{"compound": "In₂O₃ (amorphous)", "system": "O atom (of a hydroxyl; neighbours In at 2.16 Å (which has 5 O), In at 2.43 Å (6 O), In at 2.44 Å (6 O); H at 0.978 Å; 0.98 Å from the defect) at interstitial H (charge -1; as a hydroxyl; nearest metals In at 2.7 Å, In at 2.7 Å, In at 2.8 Å, In at 3.0 Å and In at 3.1 Å)", "method": "HSE06 ΔSCF on r²SCAN geometries", "remark": "a learned potential made the glass; it may ionize in a larger cell; metals trap two of the electrons, and in HSE06 such forms are almost never as stable as charge +1; without the cell's charged background, about 0.2 eV higher per unit of positive charge", "XPS chemical shift ΔE_b of the O 1s level relative to its mean in the defect-free film [eV]": 1.00}
{"compound": "amorphous indium gallium zinc oxide with an atomic ratio of In:Ga:Zn = 5:1:6", "system": "O atom (neighbours Zn at 1.96 Å (which has 4 O), Zn at 1.99 Å (5 O), Zn at 2.07 Å (4 O), In at 2.18 Å (5 O)), quenched sample no. 4, free of defects", "method": "LAK ΔSCF on r²SCAN geometries", "remark": "not checked against measurements; a learned potential made the glass", "XPS chemical shift ΔE_b of the O 1s level relative to its mean in the defect-free film [eV]": -0.05}
{"compound": "amorphous indium gallium zinc oxide with an atomic ratio of In:Ga:Zn = 1:3:6", "system": "random atom, defects: none", "method": "HSE06 ΔSCF on r²SCAN geometries", "remark": "not checked against measurements; a learned potential made the glass", "average O 1s binding energy of the 3 sites bonded to 1 In and 3 Zn minus the average for O in the defect-free film [eV]": -0.56, "Zn 2p ⟨ΔE_b⟩ over 8 sites (zero at the mean Zn binding energy of the film without defects) [eV]": 0.06, "minimum ΔE_B(Zn 2p) over 8 sites, referenced to the mean for Zn in the defect-free film [eV]": -0.40, "Zn 2p core-level binding energy shift relative to the Zn average in the defect-free film (maximum over 8 sites) [eV]": 0.62, "1-sigma scatter of the zinc 2p core-electron binding energy shift (ΔCEBE) across 8 sites [eV]": 0.36}
{"compound": "bilayer of a-SiO₂ on top of a-InGaZnO₄", "system": "O atom (bonded to 1 H at 0.97 Å, 1 Si at 1.65 Å and 1 In at 2.30 Å; bonded to the added H; 1.0 Å into the amorphous SiO2 from the interface) at interstitial H (charge +1; 1.8 Å into the amorphous SiO2 from the interface) in a stack", "method": "HSE06 ΔSCF", "remark": "atoms' shifts narrowly missed their lab check; one small model of the interface; includes a wider rearrangement of the stack; includes this model's interface dipole", "O 1s core-electron binding energy shift (ΔCEBE), zeroed at the interior average of the amorphous InGaZnO₄ film without the defect [eV]": 2.39}
{"compound": "orthorhombic-phase (100) HfO₂ on top of a-Al₂O₃", "system": "O atom (bonded to 3 Al at 1.79 to 1.96 Å; 4.6 Å into the amorphous Al2O3 from the interface) in a stack", "method": "r²SCAN ΔSCF on HSE06 geometries", "remark": "atoms' shifts narrowly missed their lab check; one small model of the interface; the band offset between the layers probably has the wrong sign", "O 1s core-electron binding-energy shift ΔE_b against the site-averaged value inside orthorhombic HfO₂ [eV]": 0.66}
{"compound": "(1̄11)-oriented monoclinic HfO₂ after surface hydroxylation (2.3 × 10¹⁴ terminal and 2.3 × 10¹⁴ bridging OH groups/cm²)", "system": "O atom (bonded to C, and to Hf of the surface) of intact adsorbed EtCOOH, adsorbate coverage of 0.76 per nm²", "method": "PBEsol ΔSCF on r²SCAN+rVV10 geometries", "remark": "not checked against measurements; at best metastable, as a reacted form is lower", "core-level O 1s binding-energy shift (relative to O bonded to C in gaseous EtCOOH) [eV]": -0.66}
{"compound": "amorphous indium gallium zinc oxide with an atomic ratio of In:Ga:Zn = 2:1:1", "system": "O atom (neighbours Zn at 1.86 Å (which has 4 O), In at 2.09 Å (5 O), In at 2.11 Å (6 O); 3.68 Å from the defect) at interstitial H (charge -1; as H on metal; nearest metals In at 1.8 Å, Ga at 2.4 Å, In at 2.6 Å, In at 3.2 Å and Zn at 3.4 Å)", "method": "HSE06 ΔSCF on r²SCAN geometries", "remark": "not checked against measurements; a learned potential made the glass; usually not the lowest form at this charge; includes a lasting rearrangement of the glass; without the cell's charged background, about 0.2 eV higher per unit of positive charge", "XPS chemical shift ΔE_b of the O 1s level relative to its mean in the defect-free film [eV]": -0.56}
{"compound": "Hf₀.₅Zr₀.₅O₂/SiO₂ bilayer on (001) silicon", "system": "O atom (bonded to 1 Si at 1.61 Å and 1 Zr at 2.04 Å with an angle of 157°; 0.9 Å into the amorphous SiO2 from the SiO2/Hf0.5Zr0.5O2 interface nearest the channel's upper face) in a stack", "method": "HSE06 ΔSCF", "remark": "atoms' shifts narrowly missed their lab check; one small model of the interface", "ΔE_B(O 1s) relative to the average inside the amorphous SiO₂ on the upper channel face [eV]": -1.14}
{"compound": "SiO2 on Si(001) (model 3)", "system": "O atom (bonded to 2 Si at 1.62 to 1.64 Å with an angle of 132°; 5.3 Å from the defect's centre; 1.6 Å into the amorphous SiO2 from the interface) at a regular Si-Si bond with added F (charge 0; spin moment 1 μB; 0.5 Å into the Si from the interface) in a stack", "method": "HSE06 ΔSCF", "remark": "atoms' shifts narrowly missed their lab check; one small model of the interface; the mean of any spin-split line; the passivant doesn't stay bonded at the defect; the named bond stays whole, and another breaks", "O 1s chemical shift relative to the same atom in the absence of the defect [eV]": -0.09}
{"compound": "pristine CoSi₂(111) terminated by a complete Si–Co–Si triple layer", "system": "O atom (bonded to C; O-C 1.18 Å) of intact adsorbed CoCp(CO)2, adsorbate coverage of 0.91 per nm²", "method": "PBEsol ΔSCF on r²SCAN+rVV10 geometries", "remark": "not checked against measurements; partly dissociated, with a bond stretched by over 18%", "core-level O 1s binding-energy shift (relative to O bonded to C in gaseous CoCp(CO)2, after adding the adsorbate-free surface's work function) [eV]": -2.62}
{"compound": "InGaZnO₄", "space_group": "P2/m", "system": "niobium replacing gallium, Ga and Zn ordered in rows, charge +2, atom: O with 1 Nb at 1.84 Å and 2 Zn at 2.04 Å, 1.8 Å from the defect", "method": "PBEsol ΔSCF on r²SCAN geometries", "remark": "such values missed their lab check", "oxygen 1s core-electron binding energy minus its value at the same site in the defect-free lattice [eV]": 1.28, "O 1s XPS chemical shift vs. the mean of all oxygen sites in the defect-free crystal [eV]": 1.37}
{"compound": "amorphous indium gallium zinc oxide with an atomic ratio of In:Ga:Zn = 3:1:1", "system": "O atom (of a hydroxyl; neighbours In at 2.20 Å (which has 5 O), In at 2.26 Å (5 O), In at 2.36 Å (4 O); H at 0.972 Å; 0.97 Å from the defect) at an O vacancy holding two H (charge +2; as one H on metal and a hydroxyl; the missing O was bonded to 2 In and 2 Zn; nearest metals In at 2.0 Å, Zn at 2.2 Å, In at 2.4 Å, Zn at 2.7 Å and Zn at 3.1 Å)", "method": "r²SCAN ΔSCF", "remark": "a learned potential made the glass; without the cell's charged background, about 0.2 eV higher per unit of positive charge", "XPS chemical shift ΔE_b of the O 1s level relative to its mean in the defect-free film [eV]": 1.99}
{"compound": "ZnO(112̄0) with an amorphous Al₂O₃ overlayer", "system": "O atom (bonded to 3 Al at 1.78 to 1.84 Å; 5.0 Å into the amorphous Al2O3 from the interface) in a stack", "method": "PBEsol ΔSCF on HSE06 geometries", "remark": "atoms' shifts narrowly missed their lab check; one small model of the interface; includes this model's interface dipole", "E_B − ⟨E_B⟩ for O 1s (average taken inside the ZnO) [eV]": 0.03, "O 1s XPS shift (initial-state part, referenced to the average peak position inside the ZnO) [eV]": -1.30, "final-state contribution to the O 1s core-level shift relative to the mean line inside the ZnO [eV]": 1.33}
{"compound": "TiN(001)/m-HfO₂(010)/TiN(001) stack with 3.7 extra O atoms per nm²", "system": "O atom (bonded to 1 Nb at 1.80 Å and 1 Ti at 1.97 Å with an angle of 122°; bonded to the added Nb; 1.9 Å into the monoclinic HfO2(010) from the electrode's outer plane) at Nb on Hf's site (2.9 Å into the monoclinic HfO2(010) from the electrode's outer plane) in a stack", "method": "PBEsol ΔSCF on r²SCAN geometries", "remark": "atoms' shifts narrowly missed their lab check; one small model of the interface; the shift's zero is unsure by a few tenths of an eV", "O 1s core-level shift relative to the mean binding energy 3 to 5.5 Å from the metal in defect-free monoclinic HfO₂(010) [eV]": -0.43, "O 1s binding-energy shift excluding final-state screening, referenced to the average 3 to 5.5 Å from the metal in monoclinic HfO₂(010) without the defect [eV]": 0.34, "final-state part of the O 1s CLS vs. the mean line in pristine m-HfO₂(010) at 3–5.5 Å from the metal [eV]": -0.77}
{"compound": "rhombohedral LaAlO3", "space_group": "R-3c", "system": "vacancy of La next to a vacancy of O, charge -1, atom: O with 2 Al at 1.86 Å and 3 La at 2.54 to 2.65 Å, 2.7 Å from the defect", "method": "HSE06 ΔSCF on r²SCAN geometries", "remark": "such values missed their lab check", "O 1s BE shift vs. pristine crystal [eV]": -0.35}
{"compound": "α-quartz SiO2", "space_group": "P3221", "system": "P on Si's site next to a vacancy of O, charge +1, atom: O with 1 P at 1.56 Å and 1 Si at 1.69 Å, 1.6 Å from the defect", "method": "PBEsol ΔSCF on r²SCAN geometries", "remark": "such values missed their lab check", "O 1s BE shift vs. pristine crystal [eV]": 1.90}